Relaxed structures from a DFT study of S on As's site at the As core of the 30° Shockley partial in AlAs (F-43m)

They can include metastable forms and reference structures, such as a clean host or a free molecule. Learned potentials proposed many of the starting structures, and made any amorphous part.

The defect in the dipole's cell (Al288As287S, charge -2, net moment 1 μB), relaxed in r2SCAN:
576
Lattice="21.4726 -19.6914 0.9582 20.3661 19.6914 -0.876 0 0 16.0645" pbc="T T T"
As 12.521 9.422 -0.359
Al 12.526 6.945 -0.298
As 26.475 9.398 -0.251
Al 28.779 10.243 -0.339
As 17.222 6.131 -0.199
As 24.197 6.123 -0.182
Al 19.545 6.941 -0.173
Al 26.508 6.944 -0.242
As 19.517 9.399 -0.188
Al 14.856 10.23 -0.247
Al 21.839 10.213 -0.19
As 14.875 12.694 -0.225
As 21.833 12.67 -0.156
Al 17.208 13.506 -0.155
Al 24.153 13.479 -0.198
Al 17.277 3.671 -0.135
Al 24.264 3.667 -0.123
As 24.15 15.934 -0.121
As 17.264 15.965 -0.067
Al 8.136 0.276 0.041
Al 19.597 16.795 -0.048
Al 12.932 -2.877 0.186
Al 26.903 -2.873 0.226
As 10.66 -3.748 0.323
As 29.342 -6.966 0.4
Al 10.702 -6.187 0.383
As 31.689 -3.602 0.373
Al 31.669 -6.088 0.483
As 8.398 -7.013 0.557
Al 6.085 -2.956 0.61
S 6.099 -0.652 0.679
Al 34.045 -2.819 0.826
Al 4.042 0.338 0.961
As 41.244 -0.434 1.072
Al 38.962 0.411 1.133
As 34.212 -0.374 1.223
As 4.344 2.787 1.283
Al 6.713 3.575 1.539
Al 34.552 3.755 1.472
As 6.702 6.064 1.513
As 34.59 6.206 1.498
As 32.245 3.018 1.628
Al 9.029 6.925 1.612
Al 29.962 7.01 1.641
As 29.945 9.452 1.649
Al 11.353 10.266 1.626
As 13.724 6.144 1.731
As 11.459 2.843 1.75
Al 13.777 3.679 1.813
Al 27.729 3.678 1.822
As 20.718 6.125 1.84
As 27.672 6.137 1.759
Al 23.034 6.941 1.826
Al 16.051 6.954 1.798
As 16.03 9.416 1.772
As 23 9.396 1.813
Al 18.357 10.225 1.819
Al 25.316 10.216 1.765
As 25.3 12.666 1.796
As 30.078 -0.435 1.915
As 25.426 2.85 1.89
As 18.467 2.857 1.888
Al 20.782 3.668 1.899
As 18.364 12.685 1.853
Al 20.689 13.501 1.865
As 20.726 15.959 1.948
Al 23.049 16.788 1.927
As 16.285 -0.415 1.994
As 23.25 -0.434 2.032
Al 11.63 0.388 1.996
Al 18.588 0.4 2.003
Al 25.556 0.393 2
Al 16.409 -2.87 2.147
As 9.349 -0.46 2.065
As 18.773 -16.818 2.217
Al 21.101 -16.001 2.201
As 18.819 -6.967 2.246
Al 21.138 -6.16 2.248
As 14.11 -3.695 2.195
As 21.073 -3.702 2.165
Al 23.391 -2.89 2.18
As 21.161 -13.538 2.269
Al 16.535 -12.687 2.303
Al 23.495 -12.739 2.304
As 23.505 -10.272 2.309
As 16.533 -10.231 2.311
Al 18.849 -9.425 2.282
As 25.819 -7.003 2.318
Al 14.17 -6.149 2.282
As 28.095 -3.7 2.275
Al 9.485 -2.905 2.312
Al 30.417 -2.836 2.308
Al 32.212 0.666 2.298
Al 25.839 -9.473 2.376
Al 11.894 -9.433 2.403
As 11.87 -6.988 2.378
Al 28.141 -6.161 2.382
As 30.505 -10.283 2.502
As 32.84 -6.944 2.522
Al 7.236 -6.179 2.569
As 7.206 -3.736 2.611
Al 35.184 -6.157 2.732
As 35.236 -3.695 2.816
Al 37.591 -2.885 2.91
As 2.849 -0.445 2.946
Al 0.567 0.404 3.008
As 37.811 -0.431 3.121
Al 35.514 0.376 3.217
As 35.673 2.859 3.44
Al 33.436 7.018 3.522
As 7.936 2.794 3.599
As 10.223 6.123 3.647
As 31.112 6.258 3.646
Al 10.257 3.649 3.727
Al 31.151 3.825 3.667
Al 12.544 6.968 3.72
As 12.531 9.44 3.657
Al 28.781 10.257 3.667
As 14.979 2.869 3.844
As 28.895 2.856 3.819
As 17.232 6.139 3.818
As 24.2 6.127 3.832
Al 19.553 6.946 3.844
Al 26.511 6.955 3.771
As 19.523 9.404 3.828
As 26.478 9.409 3.763
Al 14.863 10.247 3.771
Al 21.843 10.218 3.827
As 14.875 12.711 3.794
Al 24.155 13.493 3.822
As 21.953 2.848 3.917
Al 17.296 3.68 3.884
Al 24.26 3.67 3.89
As 21.839 12.672 3.861
Al 17.209 13.516 3.865
As 24.174 15.937 3.9
As 12.848 -0.422 4.007
As 19.767 -0.423 4.026
As 26.688 -0.43 4.042
Al 8.125 0.344 4.022
Al 15.133 0.41 3.992
Al 22.073 0.39 4.023
Al 28.991 0.378 3.959
As 17.258 15.975 3.96
Al 19.593 16.804 3.975
As 22.26 -16.828 4.198
Al 17.614 -15.996 4.236
Al 24.62 -16.043 4.242
Al 17.65 -6.146 4.249
As 17.584 -3.69 4.165
As 24.574 -3.714 4.213
Al 12.945 -2.876 4.197
Al 19.894 -2.879 4.157
Al 26.894 -2.878 4.249
As 24.661 -13.569 4.31
As 17.678 -13.529 4.298
Al 19.999 -12.715 4.278
As 20.009 -10.252 4.291
Al 15.372 -9.413 4.325
Al 22.334 -9.445 4.306
As 15.34 -6.96 4.289
As 22.31 -6.983 4.267
Al 24.636 -6.174 4.305
As 10.66 -3.725 4.309
Al 27.004 -12.772 4.449
As 27.016 -10.29 4.406
As 13.062 -10.226 4.401
As 29.347 -6.956 4.415
Al 10.702 -6.17 4.386
As 31.703 -3.59 4.385
Al 29.34 -9.436 4.487
Al 31.675 -6.08 4.497
As 8.396 -6.988 4.557
Al 6.098 -2.858 4.667
Al 34.082 -2.848 4.83
Al 32.28 0.667 4.888
Al 4.037 0.396 4.966
As 6.203 -0.515 5.124
As 41.231 -0.423 5.091
Al 38.935 0.41 5.163
As 34.419 -0.439 5.261
As 4.309 2.85 5.298
Al 6.695 3.588 5.539
Al 34.576 3.76 5.47
As 6.7 6.082 5.524
As 34.6 6.209 5.51
As 32.288 2.999 5.648
Al 9.027 6.938 5.626
Al 11.356 10.274 5.643
As 13.735 6.156 5.748
Al 29.958 7.022 5.669
As 29.943 9.463 5.662
As 11.486 2.853 5.767
Al 13.794 3.692 5.831
Al 27.72 3.683 5.81
As 27.668 6.143 5.771
Al 23.038 6.944 5.842
Al 16.06 6.963 5.814
As 16.037 9.423 5.787
As 23.004 9.4 5.83
Al 18.364 10.231 5.835
Al 25.319 10.221 5.783
As 25.31 12.67 5.811
As 18.476 2.86 5.91
As 25.418 2.851 5.902
Al 20.789 3.67 5.919
As 20.723 6.129 5.858
As 18.372 12.689 5.867
Al 20.695 13.509 5.878
Al 23.06 16.811 5.926
As 9.477 -0.463 5.966
As 16.304 -0.412 6.022
As 30.273 -0.366 5.958
Al 11.722 0.4 6.018
Al 18.605 0.402 6.024
Al 25.523 0.393 6.028
As 20.739 15.967 5.962
As 23.226 -0.437 6.053
As 18.762 -16.817 6.231
Al 21.092 -15.999 6.21
As 14.116 -3.693 6.21
As 21.068 -3.702 6.183
Al 16.415 -2.868 6.163
Al 23.386 -2.892 6.199
As 21.157 -13.535 6.281
Al 16.543 -12.683 6.318
Al 23.49 -12.731 6.31
As 23.506 -10.264 6.32
As 16.536 -10.228 6.328
Al 18.852 -9.423 6.299
As 18.819 -6.965 6.264
As 25.826 -6.982 6.332
Al 21.137 -6.161 6.265
Al 14.172 -6.147 6.298
As 28.121 -3.675 6.288
Al 9.505 -2.898 6.32
Al 30.448 -2.797 6.321
Al 11.893 -9.425 6.417
Al 25.837 -9.45 6.389
As 11.869 -6.979 6.385
Al 28.152 -6.141 6.397
As 30.507 -10.273 6.518
As 32.84 -6.938 6.54
Al 7.253 -6.185 6.598
As 7.233 -3.753 6.634
Al 35.183 -6.151 6.758
As 35.226 -3.689 6.858
Al 37.58 -2.873 6.937
As 2.824 -0.417 6.953
Al 0.555 0.413 7.035
As 37.775 -0.415 7.175
Al 35.475 0.44 7.301
As 35.674 2.9 7.468
Al 33.435 7.008 7.535
As 7.925 2.799 7.582
Al 10.249 3.65 7.725
Al 31.128 3.76 7.659
As 10.222 6.125 7.657
As 31.12 6.21 7.65
Al 12.543 6.969 7.733
As 12.531 9.441 7.673
Al 28.785 10.246 7.685
Al 8.152 0.323 7.829
As 28.86 2.879 7.825
As 17.234 6.143 7.836
Al 26.51 6.948 7.789
As 19.526 9.409 7.845
As 26.479 9.402 7.779
Al 14.865 10.243 7.786
Al 21.847 10.225 7.843
As 14.882 12.704 7.808
Al 24.164 13.506 7.831
Al 29.022 0.429 7.91
As 21.956 2.847 7.938
As 14.983 2.871 7.865
Al 17.298 3.683 7.903
Al 24.265 3.669 7.909
As 24.199 6.126 7.851
Al 19.555 6.951 7.861
As 21.846 12.682 7.876
Al 17.215 13.515 7.878
As 24.188 15.96 7.905
As 26.72 -0.421 8.029
Al 15.149 0.413 8.023
As 17.27 15.973 7.968
Al 19.604 16.804 7.988
As 12.871 -0.421 8.05
As 19.762 -0.424 8.056
Al 22.068 0.389 8.05
As 22.245 -16.816 8.212
Al 24.592 -16.002 8.242
As 17.581 -3.691 8.186
As 24.581 -3.709 8.228
Al 12.956 -2.877 8.216
Al 19.892 -2.881 8.177
Al 17.624 -15.988 8.259
As 17.683 -13.523 8.317
As 24.65 -13.537 8.327
Al 20.004 -12.713 8.297
As 20.013 -10.25 8.308
Al 15.368 -9.417 8.341
Al 22.339 -9.446 8.325
As 15.336 -6.962 8.308
As 22.314 -6.982 8.284
Al 24.64 -6.172 8.324
Al 17.647 -6.148 8.267
As 10.675 -3.728 8.322
Al 26.902 -2.871 8.258
Al 26.992 -12.738 8.444
As 27.011 -10.266 8.416
As 13.056 -10.231 8.415
As 29.345 -6.952 8.432
Al 10.711 -6.171 8.401
As 31.692 -3.595 8.406
Al 29.34 -9.43 8.502
Al 31.673 -6.08 8.516
As 8.412 -7.01 8.574
Al 6.134 -2.89 8.694
Al 34.048 -2.815 8.86
As 6.194 -0.45 9.021
Al 3.969 0.434 8.982
As 41.263 -0.426 9.125
Al 38.976 0.411 9.176
As 34.217 -0.371 9.257
As 4.288 2.878 9.293
Al 6.667 3.656 9.501
Al 34.555 3.756 9.505
As 6.686 6.127 9.512
As 34.592 6.207 9.532
Al 9.025 6.938 9.636
As 32.246 3.021 9.66
Al 29.964 7.009 9.671
As 29.946 9.451 9.675
Al 11.355 10.271 9.659
As 11.468 2.848 9.768
Al 13.781 3.686 9.845
As 13.726 6.15 9.763
As 27.672 6.138 9.79
Al 16.053 6.958 9.832
As 16.033 9.42 9.805
As 23.001 9.397 9.845
Al 25.316 10.215 9.795
As 25.306 12.665 9.822
As 9.441 -0.474 9.92
As 30.08 -0.433 9.946
As 25.426 2.85 9.923
As 18.47 2.858 9.929
Al 20.784 3.668 9.936
Al 27.729 3.678 9.854
As 20.719 6.126 9.875
Al 23.035 6.942 9.859
Al 18.36 10.23 9.851
As 18.37 12.69 9.885
Al 20.695 13.509 9.894
Al 23.069 16.805 9.94
Al 11.677 0.401 10.026
Al 25.555 0.392 10.034
As 20.742 15.969 9.98
As 16.29 -0.413 10.062
As 23.249 -0.435 10.067
Al 18.593 0.4 10.052
Al 21.098 -15.997 10.233
As 14.112 -3.694 10.237
As 21.073 -3.703 10.2
Al 16.41 -2.87 10.186
Al 23.391 -2.891 10.215
As 18.772 -16.816 10.251
As 21.161 -13.534 10.303
Al 16.538 -12.687 10.336
Al 23.493 -12.731 10.341
As 23.505 -10.266 10.345
As 16.534 -10.23 10.345
Al 18.851 -9.425 10.316
As 18.819 -6.967 10.28
Al 21.139 -6.162 10.282
Al 14.17 -6.147 10.318
As 28.095 -3.697 10.308
Al 9.511 -2.891 10.324
Al 30.418 -2.834 10.341
Al 32.213 0.669 10.328
Al 25.838 -9.465 10.417
Al 11.892 -9.423 10.433
As 11.866 -6.975 10.408
As 25.819 -6.997 10.355
Al 28.142 -6.157 10.417
As 30.507 -10.272 10.533
As 32.842 -6.94 10.556
Al 7.256 -6.22 10.6
As 7.257 -3.793 10.639
Al 35.186 -6.154 10.765
As 35.237 -3.693 10.85
Al 37.593 -2.884 10.943
As 2.882 -0.426 11.018
Al 7.462 0.322 11.062
Al 0.586 0.404 11.079
As 37.814 -0.429 11.159
Al 35.517 0.376 11.252
As 7.828 2.766 11.503
As 35.675 2.86 11.474
Al 33.435 7.022 11.553
Al 10.188 3.585 11.713
Al 31.152 3.827 11.7
As 10.191 6.078 11.667
As 31.111 6.26 11.679
Al 12.517 6.94 11.748
As 12.52 9.419 11.689
Al 28.786 10.238 11.701
Al 26.51 6.951 11.802
As 26.477 9.403 11.793
Al 14.853 10.235 11.803
As 14.87 12.701 11.826
Al 24.157 13.484 11.847
As 14.962 2.861 11.881
As 28.896 2.856 11.851
Al 17.283 3.673 11.92
Al 24.26 3.667 11.923
As 17.224 6.132 11.852
As 24.199 6.124 11.865
Al 19.547 6.942 11.877
As 19.519 9.4 11.86
Al 21.84 10.213 11.858
As 21.838 12.669 11.89
Al 17.206 13.511 11.896
As 24.181 15.934 11.92
Al 15.093 0.404 12.049
Al 28.992 0.378 11.991
As 21.953 2.845 11.952
As 17.258 15.971 11.991
Al 19.594 16.8 12.002
As 12.794 -0.426 12.078
As 19.768 -0.426 12.07
As 26.689 -0.431 12.074
Al 22.074 0.388 12.06
As 22.255 -16.824 12.234
As 17.583 -3.692 12.203
As 24.575 -3.716 12.248
Al 12.932 -2.88 12.236
Al 19.893 -2.882 12.193
Al 17.617 -15.996 12.272
Al 24.605 -16.023 12.274
As 17.681 -13.53 12.332
Al 20.002 -12.717 12.315
As 20.011 -10.253 12.326
Al 22.337 -9.449 12.346
As 15.337 -6.96 12.325
As 22.311 -6.986 12.304
Al 24.637 -6.177 12.344
Al 17.649 -6.148 12.283
Al 26.894 -2.878 12.282
As 24.659 -13.557 12.357
As 27.017 -10.295 12.446
As 13.058 -10.221 12.432
Al 15.371 -9.413 12.358
As 29.346 -6.958 12.45
Al 10.699 -6.161 12.421
As 10.645 -3.714 12.354
As 31.702 -3.592 12.418
Al 27.007 -12.779 12.486
Al 29.34 -9.439 12.522
Al 31.674 -6.082 12.531
As 8.404 -7.015 12.595
Al 6.138 -2.954 12.672
Al 34.08 -2.849 12.863
Al 32.277 0.668 12.918
As 6.376 -0.562 12.995
As 41.229 -0.428 13.139
Al 4.104 0.357 13.065
Al 38.934 0.41 13.204
As 34.414 -0.441 13.291
As 4.3 2.816 13.326
Al 6.681 3.509 13.539
Al 34.575 3.761 13.502
As 34.599 6.21 13.541
As 6.705 6.021 13.553
As 32.287 3 13.68
Al 9.02 6.908 13.654
Al 29.958 7.019 13.704
As 29.942 9.458 13.704
Al 11.349 10.259 13.674
As 11.405 2.815 13.779
Al 27.721 3.682 13.843
As 13.707 6.126 13.777
As 27.668 6.141 13.804
Al 16.037 6.942 13.845
As 16.024 9.406 13.818
Al 25.31 10.2 13.814
As 25.291 12.646 13.842
As 25.419 2.85 13.935
As 18.466 2.854 13.942
Al 13.737 3.656 13.855
As 20.716 6.121 13.89
Al 23.032 6.934 13.874
As 22.995 9.388 13.862
Al 18.353 10.219 13.866
As 18.364 12.679 13.898
Al 20.689 13.497 13.907
Al 23.054 16.782 13.949
As 30.273 -0.368 13.99
Al 11.504 0.352 14.026
Al 20.782 3.664 13.951
As 20.731 15.955 13.989
As 9.206 -0.547 14.111
As 16.283 -0.417 14.064
As 23.23 -0.439 14.087
Al 18.588 0.397 14.061
Al 25.526 0.392 14.06
As 14.105 -3.694 14.249
As 21.07 -3.705 14.216
Al 16.405 -2.873 14.199
Al 23.387 -2.893 14.232
As 18.767 -16.818 14.269
Al 21.099 -16.003 14.251
As 21.16 -13.539 14.32
Al 16.542 -12.684 14.35
Al 18.851 -9.425 14.332
As 18.819 -6.968 14.296
Al 21.137 -6.163 14.299
Al 14.167 -6.148 14.334
As 28.12 -3.678 14.321
Al 23.496 -12.742 14.362
As 23.509 -10.273 14.363
As 16.535 -10.229 14.36
Al 25.842 -9.465 14.432
As 11.862 -6.975 14.423
As 25.827 -6.993 14.37
Al 28.151 -6.146 14.431
Al 9.486 -2.933 14.397
Al 30.447 -2.799 14.354
As 30.502 -10.297 14.549
Al 11.89 -9.423 14.451
As 32.836 -6.95 14.572
Al 7.237 -6.242 14.628
As 7.222 -3.819 14.667
Al 35.178 -6.159 14.789
As 35.222 -3.696 14.889
Al 37.575 -2.878 14.967
As 2.848 -0.449 15.008
Al 0.569 0.406 15.07
As 37.761 -0.418 15.204
Al 35.464 0.439 15.331
As 35.672 2.899 15.5
As 7.888 2.718 15.646
Al 33.433 7.006 15.566
Al 31.127 3.758 15.692
As 10.202 6.09 15.692
As 31.119 6.208 15.686
Al 10.218 3.608 15.77
Al 29.023 0.428 15.942
As 14.954 2.859 15.886
As 28.859 2.878 15.857
As 12.772 -0.426 16.049
Al 15.079 0.4 16.041
As 21.955 2.845 15.969
As 19.765 -0.426 16.081
As 26.722 -0.422 16.062
Al 22.069 0.388 16.08
As 17.581 -3.694 16.216
Al 19.891 -2.882 16.207
As 22.262 -16.827 16.252
Al 24.624 -16.051 16.301
Al 17.622 -15.988 16.292
As 17.681 -13.524 16.349
Al 20.002 -12.714 16.331
As 20.012 -10.251 16.341
As 15.336 -6.965 16.339
As 22.314 -6.983 16.317
Al 17.647 -6.15 16.298
As 24.582 -3.711 16.26
As 24.664 -13.579 16.374
As 13.055 -10.234 16.446
Al 15.367 -9.419 16.373
Al 22.337 -9.446 16.359
Al 24.64 -6.174 16.356
Al 27.012 -12.797 16.491
As 27.018 -10.31 16.454
Al 29.338 -9.447 16.533
